Calculated properties

Within DLPNO-CCSD(T)/CBS//B3LYP-D4 plus ωB97M-V/SMD solvation, the aqueous oxidation of the Si-H bond of Si(OH)3-H by H2O2 (3 further explicit waters, etchant at 1 mol/L, an alternative to the lowest path found, multistep oxidation) (remark: this method missed its lab check) is found to have an activation free energy at 25 °C (largest rise from the reactants or any earlier minimum) of 128.0 kJ/mol.